Calculated properties

PBEsol predicts that Mg3N2 (magnesium nitride) (R-3c) (+0.5% uniaxial strain along [0001]) has a volume of 12.0 Å³/atom.
LDA predicts that AlZn3 (R-3m) (-3% biaxial strain in the (0001) plane) has a density of states within about 0.2 eV of the Fermi level of 0.290 states/eV per atom and a mean Fermi velocity of 13.96 10⁵ m/s.
HSE06+BSE predicts that ScGa2AlN4 (P3m1) (-1.5% biaxial strain in the (0001) plane) has a refractive index at 589 nm with excitons of 2.443.
rigid-ion Morse (force field) predicts that ordered Mg0.8Zn0.2O (I4/m) (+1.5% biaxial strain in the (100) plane) has an energy relative to the unstrained cell of 4.187 meV/atom and a mean in-plane stress, positive in tension of 4.581 GPa.
WC predicts that YZrLi2 (Fm-3m) (on the lattice of YZrZn2) has a density of states within about 0.2 eV of the Fermi level of 1.319 states/eV per atom.
r2SCAN+D3(BJ)-ATM gives BaSnO3 (barium tin oxide) (R-3) a static dielectric constant of 12.2. In the lab, BaSnO3 (perovskite, Pm-3m) shows a static permittivity of 20 (ceramic).
revTPSS predicts that MgHfAgZn (F-43m) has a volume of 17.4 Å³/atom.
MACE-MPA-0 (machine-learned potential) gives LaGeTaO6 (P-31c) a volume of 13.5 Å³/atom.
HSE12s gives ordered Sr0.75Ca0.25Br2 (I4/mmm) a bulk modulus of 31 GPa.
revTPSS predicts that HfZrTi2S8 (P3m1) has a calculated smallest direct gap of 0.489 eV.
r2SCAN0 gives SrB2PtO6 (R-3) (+3% biaxial strain in the (11-20) plane, other dimensions held) a calculated band gap of 4.88 eV.
PET-OMat-S (machine-learned potential) predicts that Sr2Mg3O5 (Immm) has a lowest optical phonon at the zone centre (negative if imaginary) of -134.9 cm⁻¹.